Calculated properties

| formula | case | theory | remark | result |
|---|---|---|---|---|
| the aqueous oxidation of the Si-Ge bond of SiH2(GeH3)-GeH3 (a cluster model of SiGe) by H2O2 with NH3 | 3 further explicit waters, etchant at 1 mol/L, its parts already together, an alternative to the lowest path found, one-step oxidation | ωB97M-V/SMD//B3LYP-D4 | this method missed its lab check; ωB97M-V's barriers for Ge and SiGe are far above those from measured etch rates | Gibbs energy barrier at 25 °C (largest rise from the reactants or any minimum reached first) 97.4 kJ/mol |
| the aqueous cleavage of the Si-O bond of Si(CH3)(OH)2-OSi(OH)3 (a cluster model of a low-k organosilicate) by water (helped by H3PO4) | 3 further explicit waters, etchant at 1 mol/L, direct path with no adduct | ωB97M-V/SMD//B3LYP-D4 | this method missed its lab check | Gibbs energy barrier at 25 °C (largest rise from the reactants or any minimum reached first) 85.7 kJ/mol; log10 of the Eyring rate per bond in s⁻¹ (25 °C, 1 mol/L of etchant) -2.2; log10 of the second-order Eyring rate constant per bond in L mol⁻¹ s⁻¹ (25 °C, dilute limit) -2.2 |
| wet-etch step in which aqueous OH⁻ breaks the Si-N bond of the SiCN cluster model Si(NH2)3-N(CH3)SiH3 | 3 extra explicit H2O, [etchant] = 1 M, associative alternative to the lowest pathway found | ωB97M-V/SMD//B3LYP-D4 | this method missed its lab check; ωB97M-V's Si-N barriers are far below those from measured etch rates | Gibbs energy barrier at 25 °C (largest rise from the reactants or any minimum reached first) 64.4 kJ/mol |
| H2SO4-assisted hydrolysis of the Si–N bond in the silicon nitride cluster model SiF3-N(SiH3)2 in aqueous solution | 3 more waters included explicitly, 1 mol dm⁻³ etchant with its components already associated, proceeds associatively | ωB97M-V/C-PCM//B3LYP-D4 | this method missed its lab check; ωB97M-V's Si-N barriers are far below those from measured etch rates | Gibbs energy barrier at 25 °C (largest rise from the reactants or any minimum reached first) 53.9 kJ/mol; log10 of the Eyring rate per bond in s⁻¹ (25 °C, 1 mol/L of preassociated etchant) 3.4 |
| hydrolysis of the Si–N linkage of the Si(NH2)2-NH moiety in a ring-shaped silicon nitride model cluster, Si(NH2)2NH(SiH2NH), in water with H3O⁺ acting as the acid | 3 extra explicit H2O, [etchant] = 1 M, associative alternative to the lowest pathway found | ωB97M-V/C-PCM//B3LYP-D4 | this method missed its lab check; ωB97M-V's Si-N barriers are far below those from measured etch rates | Gibbs energy barrier at 25 °C (largest rise from the reactants or any minimum reached first) 22.9 kJ/mol |
| B–O bond cleavage in B(OH)2-OSi(OH)3 (a borosilicate glass cluster model) by H2PO4⁻ in aqueous solution | microsolvated by 3 extra waters, 1 mol/L etchant, associative route | ωB97M-V/C-PCM//B3LYP-D4 | this method missed its lab check | Gibbs energy barrier at 25 °C (largest rise from the reactants or any minimum reached first) 43.5 kJ/mol; log10 of the Eyring rate per bond in s⁻¹ (25 °C, 1 mol/L of etchant) 5.2 |
| aqueous-phase hydrolysis of the Ga-O linkage by water in the Ga(OH)2(H2O)-OGa(OH)2(H2O) cluster representing Ga2O3 | model with 3 extra explicit waters, bond hydrolysis in pure water | PBE0-D3(BJ)/SMD//B3LYP-D4 | this method missed its lab check; the metal has fewer neighbors than in many solids, so may react far more easily than its film; the metal may hold too few waters; ωB97M-V's barriers on metals are below measured ones; forms with a further bridge, which can be much lower, were left out | Gibbs energy barrier at 25 °C (largest rise from the reactants or any minimum reached first) 36.2 kJ/mol; log10 of the Eyring rate per bond in s⁻¹ (25 °C, in pure water) 6.5 |
| wet-etch reaction in which liquid water breaks the Si-Si bond of silicon modeled as a SiH2(OH)-SiH2SiH3 cluster | in neat water with 3 additional explicit waters, direct route without adduct formation | ωB97M-V/SMD//B3LYP-D4 | this method missed its lab check | Gibbs energy barrier at 25 °C (largest rise from the reactants or any minimum reached first) 91.0 kJ/mol; log10 of the Eyring rate per bond in s⁻¹ (25 °C, in pure water) -3.1 |
| aqueous cleavage of the Si-Si bond of SiH(OSiH3)(SiH3)-SiH3 (a cluster model of silicon's native oxide) by HF | microsolvated by 3 extra waters, 1 mol/L etchant, associative route | ωB97M-V/C-PCM//B3LYP-D4 | this method missed its lab check | Gibbs energy barrier at 25 °C (largest rise from the reactants or any minimum reached first) 99.0 kJ/mol; log10 of the Eyring rate per bond in s⁻¹ (25 °C, 1 mol/L of etchant) -4.6 |
| the aqueous cleavage of the Ti-N bond of Ti(OOH)(OH)2-NHTi(OH)3 (a cluster model of titanium nitride in peroxide) by H2O2 (keeping its O-O bond) | 3 further explicit waters, etchant at 1 mol/L, an alternative to the lowest path found, a path on which the metal first binds the new group | LC-ωPBE-D3(BJ)/SMD//B3LYP-D4 | this method missed its lab check; the metal has fewer neighbors than in many solids, so may react far more easily than its film; the metal may hold too few waters; ωB97M-V's barriers on metals are below measured ones; forms with a further bridge, which can be much lower, were left out | Gibbs energy barrier at 25 °C (largest rise from the reactants or any minimum reached first) 57.6 kJ/mol |
| Hf-O bond scission in Hf(OH)3-OSi(OH)3 (Hf silicate cluster model) by aqueous HF in the presence of H3O⁺ | with 3 extra waters treated explicitly, 1 mol L⁻¹ preassembled etchant, metal first coordinates the incoming group | PBE0-D3(BJ)/SMD//B3LYP-D4 | this method missed its lab check; the metal has fewer neighbors than in many solids, so may react far more easily than its film; the metal may hold too few waters; ωB97M-V's barriers on metals are below measured ones; forms with a further bridge, which can be much lower, were left out | Gibbs energy barrier at 25 °C (largest rise from the reactants or any minimum reached first) 67.0 kJ/mol; log10 of the Eyring rate per bond in s⁻¹ (25 °C, 1 mol/L of preassociated etchant) 1.1 |
| reaction in water in which the HO2⁻ anion oxidizes the Si–H bond of SiH3-H | 3 additional explicit water molecules, 1 M etchant, stepwise oxidation | DLPNO-CCSD(T)/CBS//B3LYP-D4 plus ωB97M-V/SMD solvation | this method missed its lab check | Gibbs energy barrier at 25 °C (largest rise from the reactants or any minimum reached first) 69.7 kJ/mol; log10 of the Eyring rate per bond in s⁻¹ (25 °C, 1 mol/L of etchant) 0.6 |